{"compound": "LaAg2BiO2S2", "space_group": "P4mm, no. 99", "method": "DFT (r2SCAN)", "per-atom electron population of the occupied Ag(4d) states": 9.8, "centre of gravity of the occupied Ag 4d states with respect to the top of the valence band [eV]": -3.47, "per-atom electron population of the occupied La(5d) states": 1.2, "centre of gravity of the occupied La 5d states with respect to the top of the valence band [eV]": -3.28, "per-atom electron population of the occupied La(4f) states": 0.2, "centre of gravity of the occupied La 4f states with respect to the top of the valence band [eV]": -2.39}
{"compound": "ScZrIrPd", "space_group": "F-43m", "method": "DFT (r2SCAN)", "per-atom electron population of the occupied Sc(3d) states": 1.8, "occupied Sc 3d band centre relative to E_F [eV]": -2.89, "per-atom electron population of the occupied Zr(4d) states": 3.0, "occupied Zr 4d band centre relative to E_F [eV]": -3.05, "per-atom electron population of the occupied Ir(5d) states": 8.0, "occupied Ir 5d band centre relative to E_F [eV]": -3.29}
{"compound": "Sr2Cu3InSn4", "space_group": "P-4m2, no. 115", "method": "DFT (r2SCAN)", "per-atom electron population of the occupied Sn(5s) states": 1.5, "occupied Sn 5s band centre relative to E_F [eV]": -7.44, "per-atom electron population of the occupied Sn(5p) states": 3.3, "occupied Sn 5p band centre relative to E_F [eV]": -2.71}
{"compound": "ZrNiRhAu", "space_group": "Pmmm, no. 47", "method": "DFT (r2SCAN)", "per-atom electron population of the occupied Zr(4d) states": 3.0, "occupied Zr 4d band centre relative to E_F [eV]": -3.86, "per-atom electron population of the occupied Ni(3d) states": 8.9, "occupied Ni 3d band centre relative to E_F [eV]": -2.20, "per-atom electron population of the occupied Rh(4d) states": 8.4, "occupied Rh 4d band centre relative to E_F [eV]": -3.32}
{"compound": "NaV2SbO8", "space_group": "C2/m", "method": "DFT (r2SCAN)", "per-atom electron population of the occupied V(3d) states": 2.9, "centre of gravity of the occupied V 3d states with respect to the top of the valence band [eV]": -2.96, "per-atom electron population of the occupied Sb(5s) states": 0.6, "centre of gravity of the occupied Sb 5s states with respect to the top of the valence band [eV]": -7.97, "per-atom electron population of the occupied Sb(5p) states": 1.0, "centre of gravity of the occupied Sb 5p states with respect to the top of the valence band [eV]": -4.94}
{"compound": "CaCuCmO3Cl", "space_group": "P4/nmm", "method": "r²SCAN+U", "per-atom electron population of the occupied O(2p) states": 5.0, "centre of gravity of the occupied O 2p states with respect to the top of the valence band [eV]": -3.07, "per-atom electron population of the occupied Cl(3p) states": 5.7, "centre of gravity of the occupied Cl 3p states with respect to the top of the valence band [eV]": -3.62}
{"compound": "TlCuScS3", "space_group": "P21/m", "method": "DFT (r2SCAN)", "per-atom electron population of the occupied Tl(6s) states": 1.9, "occupied Tl 6s band centre relative to E_F [eV]": -4.09, "per-atom electron population of the occupied Tl(6p) states": 0.9, "per-atom electron population of the occupied Cu(3d) states": 9.5, "occupied Cu 3d band centre relative to E_F [eV]": -2.63, "per-atom electron population of the occupied Sc(3d) states": 1.6}
{"compound": "ZrCd3", "space_group": "Pm-3m, no. 221", "method": "DFT (r2SCAN)", "per-atom electron population of the occupied Zr(4d) states": 3.8, "occupied Zr 4d band centre relative to E_F [eV]": -1.25, "per-atom electron population of the occupied Cd(4d) states": 10, "occupied Cd 4d band centre relative to E_F [eV]": -8.90}